Computed values

With PBEsol, we obtain for the (100) surface of Y₄Ru₃Ni (I4/mmm) (film thickness 11.9 Å) a work function of 3.65 eV.